Simulation summary

## the reaction CH3CH(C)CH3* → CH3C(C)CH3* + H* on Al/Ni-terminated NiAl(110)
harmonic transition-state theory on r2SCAN+rVV10//rev-vdW-DF2 results
remark: the same calculation in rev-vdW-DF2 missed its lab check on barriers
log10 of the forward rate constant in s⁻¹ at 200 °C: 7.1
log10 of the forward rate constant in s⁻¹ at 300 °C: 8.2
log10 of the forward rate constant in s⁻¹ at 400 °C: 9.0
log10 of the reverse rate constant in s⁻¹ at 300 °C, per site at unit coverages: 5.7

## O-deficient site (V_O) with added H close to the a-Al2O3/a-InGaZnO4 interface, 6.6 Å into the a-InGaZnO4 from interface 2
TASK results
remark: one site in one model; shallow levels aren't counted; the passivant doesn't stay bonded at the defect; includes a wider rearrangement of the stack
q(E_F = E_VBM), a-InGaZnO4: 3 e
charge state of lowest formation energy at the conduction band minimum of amorphous InGaZnO4: 1 e

## Ge–O scission by HF2⁻(aq) in the GeF3-OSiH3 cluster representing the oxide of SiGe, 3 extra explicit H2O, [etchant] = 1 M, associative pathway
LC-ωPBE-D3(BJ)/SMD//B3LYP-D4 results
remark: this method missed its lab check
relative free energy of the product complex (PC) at 25 °C, with the sum of the isolated reactants set to zero: -79.9 kJ/mol

## α-cristobalite SiO2 (101) with silanol number α_OH = 4.9 nm⁻² (single silanols), intact adsorbed ZrI4, adsorption density 0.61 nm⁻²
r2SCAN on r2SCAN+rVV10 geometries results
vacuum level (VL) shift due to the adsorbate, referenced to the adsorbate-free surface: 0.38 eV